DFT results

[r2SCAN on r2SCAN+rVV10 geometries] α-cristobalite SiO2(101) slab with single (Q3) silanols at a coverage of 4.9 nm⁻², O atom (in C4H13N2OZr; bonded to H and Zr; accepting an H bond from O) of the adsorbed product of the step O-Zr(NMe2)3* + H2O → O-Zr(NMe2)2(OH)* + HNMe2 (earlier: Zr(NMe2)4 binds at O-H and loses NMe2 as HNMe2), areal coverage of 0.61 per square nanometer (remark: the product may have lower forms): O Bader charge (ground state) = -1.29 e, Bader charge of O with the core hole (hole charge included) = -0.81 e, adsorbate Bader electron gain in the core-hole state (overstates charge transfer) = 0.15